{"formula": "diamond (carbon)", "case": "substitutional mercury, charge +1, spin 3/2, about Td symmetry", "xc": "r²SCAN on HSE06 geometries", "summed spin population Σρ(C) [electrons]": 2.64, "summed spin population Σρ(Hg) [electrons]": 0.36}
{"formula": "Ir_W in W(100) (site depth 4.6 Å)", "xc": "rev-vdW-DF2", "remark": "this method missed its lab check on pure metals", "E_sub (Ir replacing W, solid Ir and W as references) [eV]": 0.47}